Computed values

- MoO2Cl2* dissociation to MoO2Cl* + Cl* on B/Mo(110) with 23.2 B atoms/nm², cell cross-section 1.12 nm^2: harmonic transition-state theory on rev-vdW-DF2 (remark: this method missed its lab check on clean surfaces' barriers; may be too fast, as any rise to the separated fragments isn't counted) log10 of the forward rate coefficient in s⁻¹ at 200 °C 7.3, log10 of the forward rate coefficient in s⁻¹ at 300 °C 8.2, log10 of the forward rate coefficient in s⁻¹ at 400 °C 8.8, log10 of the reactive sticking probability at 300 °C 0.0
- (Al, F) co-doped rutile TiO2 with 1 Al replacing Ti and 1 F replacing O in 8 formula units, most stable structure found, P1 symmetry, monodomain (101) film epitaxially constrained to RuO2, axes referred to ideal rutile, evaluated at fixed strain and 0 K: DFT-LDA (remark: the same calculation in r2SCAN+rVV10 missed its lab check; for one orientation of the dopants; r2SCAN+rVV10 missed a lab check of how strain shifts anatase's soft mode; undoped rutile TiO2 comes out much too soft) field-induced polarization perpendicular to the film at 1 MV/cm, for the softer field polarity 8.23 μC cm⁻², energy-storage density W at 1 MV/cm normal to the film in the softer sense 4.10 J/cm³
- stepped Si(001)-(2×1) with rebonded SB steps, H-terminated except at the reaction site, reaction Cl* + H* → HCl(g) (recombinative desorption) at two neighbouring rebonded atoms at a step's foot (Ge-Cl and Ge-H), periodic surface cell, 4.73 nm²: RPBE//r²SCAN+rVV10 (remark: not checked against measurements) ΔE_rxn (separated products) 1.91 eV
- clean Cu(111), TaCl5 adsorbed on a full inhibitor layer of aniline (bound by aniline → C6H6N* + ½ H2; 5.4 per nm²), 10 Pa gas pressure, 1.48 nm² cell: transition-state theory on r²SCAN+rVV10 (remark: not checked against measurements; with estimated vibrations) log10 of the equilibrium fractional coverage of the molecular (non-dissociated) precursor state at 400 °C, ignoring its reactions -10.8
- tetragonal (P4mm) PbTiO3(001) sandwiched between short-circuited Pt(001) electrodes, 17 cation planes thick, ending in PbO, fcc Pt strained to fit the film, abrupt single-domain model, with Ca in place of all the outermost cations at its top interface, at the bottom electrode: r²SCAN+rVV10 (remark: this method missed its lab check; carriers spilled into the film in r2SCAN+rVV10, so barriers and fields reflect a pinned band edge, not the interface; includes any change in the interface's bonding) change in electron Schottky barrier height on polarization reversal (P away from minus toward the electrode) 0.03 eV, change in electron Schottky barrier height on polarization reversal, scaled to a thick film (P away from minus toward the electrode) 0.04 eV, eff. screening length 0.002 Å
- 4H-SiC, vacancy-nitrogen pair (V_Si–N_C), 4H polytype, charge 0, spin 3/2, on the hexagonal site of C and the quasi-cubic site of Si, about Cs symmetry, nucleus: Si with 4 C at 1.84 to 1.89 Å, 1.84 Å from the atom with the most spin, mean of 2 alike: PBEsol on HSE06 geometries (remark: a state with opposed spins is lower; not HSE06's ground state; the isotropic part lacks core polarization) ²⁹Si Fermi contact term 9.04 MHz, axial component b of the ²⁹Si hyperfine tensor (A∥ = a + 2b) 0.08 MHz
- a-HfF4, reaction Hf(hfac)4* → Hf vacancy + Hf(hfac)4(g) at a top Hf atom (originally bonded to 6 F), 1.39 nm^2 surface supercell: ωB97M-V//r²SCAN+rVV10 (remark: not checked against measurements; a state may be metastable; crowded by its periodic images; one site of one small amorphous model) energy to desorb the etch product 2.10 eV
- gaseous AlEtCl, name: chloro(ethyl)aluminium: ωB97M-V//ωB97X-D3(BJ) aluminum 3s content of the orbital containing the added electron in the relaxed negative ion 37 %, aluminum 3p content of the orbital containing the added electron in the relaxed negative ion 29 %, carbon 2p content of the orbital containing the added electron in the relaxed negative ion 14 %, chlorine 3p content of the orbital containing the added electron in the relaxed negative ion 6 %, proportion of the additional electron's orbital in the relaxed negative ion not described by the free atoms' occupied shells 7 %, excess-electron orbital RMS radius (optimised anion) 2.1 Å
- fluorinated α-Al2O3 (0001) surface with an F coverage of 10.2 nm⁻², reaction Al(C2H5)3* → Al vacancy + Al(C2H5)3(g) at a top Al atom (originally bonded to 3 F and 3 O), 1.37 nm² supercell with the surface rebuilt: HSE06-D3(BJ)//r²SCAN+rVV10 (remark: not checked against measurements; a state may be metastable; the starting site has a lower form; the surface has many rebuilt forms, and lower ones may exist) energy to desorb the etch product 3.54 eV
- a-TiO2 (4.1 OH/nm²), reaction butanal → C4H7O* + H* (as an enolate), simulation cell cross-section 1.46 nm²: HSE06-D3(BJ)//r²SCAN+rVV10 (remark: not checked against measurements; one patch of a glass that a learned potential made) reaction energy to the adsorbed products relative to the separated reactants (annealed surface) -0.61 eV
- the reaction CH3C* → CH3* + C* on Ir(211): optB88-vdW//rev-vdW-DF2 (remark: not checked against measurements) reaction energy at infinite separation of the adsorbed species 0.35 eV
- the first transition state in the aqueous cleavage of the Si-N bond of Si(NH2)-NH at a corner of the cage Si4(NH)6, whose other corners bear H (a cluster model of silicon nitride) by HF2⁻, 3 further explicit waters, etchant at 1 mol/L, associative path; at this point: Si-F forms: ωB97M-V/SMD//B3LYP-D4 Wiberg bond order (WBO) of the silicon–nitrogen bond to the leaving group 0.70, q_IAO(central Si) 1.71 e, IAO charge on the leaving N -1.18 e, Wiberg bond index (WBI) for the incipient Si–F bond 0.18
- gas-phase abstraction Rh(EtCp)(chd) + H → Rh(cyclo[C(CH2CH2)CHCHCHCH])(chd) + H2, chd: 1,3-cyclohexadiene: ωB97X-D3(BJ) length of the reacting C–H bond in the first reactant 1.10 Å, first-reactant Mayer bond order for the C–H bond that undergoes reaction 0.97, Hirshfeld atomic charge on rhodium in reactant 1 0.33 e, Hirshfeld partial charge on C at the reaction center of the first reactant -0.12 e
- wurtzite GaN with B on 8.33% of the cation sites, (0001) film at -1% biaxial strain, one quasi-random Ga44B4N48 cell: r²SCAN+rVV10 (remark: not checked against measurements) static dielectric tensor component ε_11 = ε_22 at constant strain (3 ∥ c) 9.44, static dielectric tensor component ε_33 at fixed strain 10.89
- a-SiO2 (4.1 OH/nm²), reaction O-H* + Ru(EtCp)2 → O-Ru(EtCp)* + EtCpH (Ru(EtCp)2 = bis(ethylcyclopentadienyl)ruthenium) at a full inhibitor layer of acetic acid (bound by AcOH + OH* → C2H3O2* + H2O; 3.4 per nm²), less one molecule per cell,, 10 Pa gas pressure, 1.45 nm² cell: transition-state theory on ωB97M-V//r²SCAN+rVV10 (remark: not checked against measurements; one patch of a glass that a learned potential made; the slab has a lower form; with estimated vibrations) log10 of net reaction events per site per second at 150 °C, disregarding competing reactions -21.7, log10 of net reaction events per site per second at 250 °C, disregarding competing reactions -18.2, log10 of net reaction events per site per second at 350 °C, disregarding competing reactions -15.8
- ZrC (Fm-3m, cubic), interstitial hydrogen atom (H_i), H2 partial pressure of 1 bar, provided no compound precipitates: r²SCAN+rVV10 on rescaled r²SCAN geometries (remark: not checked against measurements) log10 of the hydrogen solubility (atoms per host atom) at 100 °C -11.9, log10 of the hydrogen solubility (atoms per host atom) at 400 °C -8.0, log10 of the hydrogen solubility (atoms per host atom) at 800 °C -6.2
- tetragonal P42/nmc ZrO2 with Ga substituting 6.25% of the cation sites and charge-compensating vacancies on 1.56% of the O sites, +3% biaxial strain relative to the polar phase's (111) plane, lowest-energy orientation for this phase, one Zr30Ga2O63 SQS cell: HSE06 on r²SCAN+rVV10 geometries (remark: not checked against measurements; the tetragonal cell is distorted, and is tetragonal only on average) calculated energy gap (counting any defect levels) 5.44 eV
- bimolecular gas-phase exchange HfI4 + Al(CH3)3 → Hf(CH3)I3 + Al(CH3)2I: PW6B95-D3(BJ)//ωB97X-D3(BJ) (remark: not checked against measurements; a lower saddle may exist; one step's saddle wasn't found in DFT) enthalpy of the singlet transition state for step 2 of 2 relative to the separated reactants at 298 K -2.4 kJ mol⁻¹
- wurtzite ZnO with Na on 16.7% of the cation sites and Ga on 16.7% of the cation sites, stress-free, one quasi-random Zn32Na8Ga8O48 cell: HSE06 hybrid DFT (remark: the same calculation in r2SCAN+rVV10 missed its lab check) optical dielectric constant normal to the c-axis 3.47, high-frequency dielectric constant parallel to the c axis 3.52
- Cu(cyclo[CCH2CH2CHCHCH2CH2CH]) adsorbed on Al-terminated θ-CuAl2(001): r²SCAN+rVV10//rev-vdW-DF2 (remark: the same calculation in rev-vdW-DF2 missed its lab check; the surface itself rearranges) reaction energy of formation from solid copper, gaseous CH4 and gaseous H2 8.56 eV
- Ru2Si (Pnma), interstitial Ru, having pushed one Si off its site: RPBE + dilute-defect thermodynamics (remark: not checked against measurements; may depend on the cell's size) E_f,eff (low T, stoichiometric composition) 3.37 eV
- amorphous HfO2 with 6.7 OH per nm², reaction O-H* + HfCl4 → O-HfCl3* + HCl at a full inhibitor layer of butylphosphonic acid (bound by BuPO3H2 + OH* → PC4H10O3* + H2O; 3.3 per nm²), 1.19 nm² cell: r²SCAN+rVV10 (remark: not checked against measurements; one patch of a glass that a learned potential made; the top may be a constrained point on the way into the layer) TS energy relative to separated reactants -0.32 eV, E_a from the adsorbed state 0.98 eV, inhibitor-induced shift in transition-state energy (inhibited minus uninhibited surface, each at its best site) 1.32 eV
- amorphous InGaZnO_x (In/Ga/Zn molar ratio 1/1/2), O atom (bonded to 1 Ga and 2 Zn; 3.56 Å from the defect) at interstitial H (charge +1; as a hydroxyl; nearest metals Zn at 2.6 Å, In at 2.6 Å, In at 2.8 Å, Zn at 2.8 Å and Ga at 3.0 Å): r2SCAN meta-GGA (remark: not checked against measurements; a learned potential made the glass; without the cell's charged background, about 0.2 eV higher per unit of positive charge; with the core hole its sign may differ) O 1s XPS binding energy shift (initial-state approximation) referenced to the mean of all O sites in the defect-free film -0.33 eV, initial-state O 1s core-level binding energy shift relative to the same atom in the defect-free structure -0.05 eV
- the product complex of the gas-phase reaction CH3CH2OH + Si(OCH3)(OSiH3)3 → CH3OH + Si(OSiH3)3(OCH2CH3), singlet; second reactant: a molecular model of a methoxy group; surface modeled: silica: ωB97M-V//ωB97X-D3(BJ) (remark: not checked against measurements) enthalpy minus the summed enthalpies of the isolated reactants, all at 298 K -34.7 kJ mol⁻¹